r2SCAN+U+rVV10 predicts that rhombohedral Cl6 Hf1 Mn1 (space group #148) has an electron mass (in the ab plane) of 2.3 m_e and an electron mass (along c) of 4.9 m_e. r2SCAN+rVV10 gives GeSeS (space group Pmm2) an electron mass (along a) of 0.20 m_e, an electron mass (along c) of 0.33 m_e and an electron mass (along b) of 0.43 m_e. DFT-r2SCAN predicts that trigonal As2 Cs3 F9 (space group #164) has an electron mass (in the ab plane) of 1.2 m_e and an electron mass (along c) of 1.3 m_e. DFT-r2SCAN predicts that monoclinic Cs3 Ga1 O3 (space group #12) has an electron mass (along [10−1]) of 0.54 m_e and an electron mass (across that direction) of 0.39 m_e. r2SCAN+rVV10 predicts that triclinic C16H11ClO2 (space group #2) has an electron mass (at 13° from [1−10]) of 2.5 m_e and an electron mass (at 19° from [110]) of 4.0 m_e. r2SCAN+rVV10 gives C2H10F10N2Np2 (space group C2/c) an electron mass (along c) of 19 m_e and an electron mass (along b) of 20 m_e. r2SCAN+rVV10 gives ThH2Br2 (space group R-3m) an electron mass (in the ab plane) of 1.5 m_e. r2SCAN+rVV10 gives defect chalcopyrite HgAl2Te4 an electron mass (in the ab plane) of 0.26 m_e and an electron mass (along c) of 0.37 m_e. r2SCAN+U predicts that orthorhombic Co1 Cu1 Mg1 O4 (space group #74) has an electron mass (along b) of 1.1 m_e, an electron mass (along a) of 1.3 m_e and an electron mass (along c) of 9.3 m_e. r2SCAN+U+rVV10 predicts that monoclinic Ag1 Cl4 K1 Mn1 (space group #11) has an electron mass (at 5° from a) of 0.45 m_e, an electron mass (along b) of 0.47 m_e and an electron mass (at 5° from the normal to the ab plane) of 0.52 m_e. r2SCAN+U+rVV10 predicts that monoclinic Br4 Co1 K1 Rb1 (space group #11) has an electron mass (at 11° from c) of 16 m_e. r2SCAN+rVV10 predicts that CeAuBr6 (space group C2/m) has an electron mass (at 3° from c) of 1.8 m_e and an electron mass (along b) of 3.2 m_e. r2SCAN+U predicts that Sr3FeSbO7 (space group I4mm) has an electron mass (in the ab plane) of 0.53 m_e and an electron mass (along c) of 1.3 m_e. r2SCAN+rVV10 gives C14H20N2S2 (space group P21/c) an electron mass (along b) of 3.0 m_e, an electron mass (at 5° from c) of 3.5 m_e and an electron mass (at 5° from the normal to the bc plane) of 8.8 m_e. DFT-r2SCAN predicts that monoclinic Ag6 Cl5 F1 (space group #12) has an electron mass (at 3° from [10−1]) of 0.30 m_e and an electron mass (across that direction) of 0.31 m_e. r2SCAN+rVV10 predicts that K2PaSb2Se6 (space group C2/m) has an electron mass (along a) of 0.74 m_e, an electron mass (along b) of 0.84 m_e and an electron mass (normal to the ab plane) of 12 m_e.